Simulation summary

Crystal	Symmetry	Case	Method	Remark	Substitutional energy [eV]
tetragonal Cs4O5At	I4	fluorine on the oxygen site (site 2 of 2), 1 in 15	MS-PBEl	doubtful: it includes the strain energy of another functional's geometry	-3.19
tetragonal GaCo2Zr5	I4/mcm	aluminum on the gallium site, 1 in 4	r2SCAN meta-GGA	-	0.54
tetragonal Pd6NbMg	P4/mmm	scandium on the niobium site, 1 in 4	SevenNet-0 (machine-learned potential)	-	-1.58
Ni2SiO4	Fd-3m	Li substituting for Si, 1 in 4	DFT (PBEsol)	doubtful	3.34
tetragonal GeSi3	P-4m2	phosphorus on the germanium site (site 1 of 2), 1 in 12	HSE06 hybrid DFT	doubtful	0.46
cubic InCuAgMg	F-43m	gold on the indium site, 1 in 8	PET-MAD-S 1.6 (machine-learned potential)	-	-0.24
Hf2Ti3N4	P-3m1	Mn substituting for Ti (3-fold site), 1 in 12	r²SCAN+rVV10	-	1.46
Ta3Ir5	Cmmm	Ni substituting for Ir (site 1 of 3), 1 in 20	PET-OMat-S (machine-learned potential)	-	0.57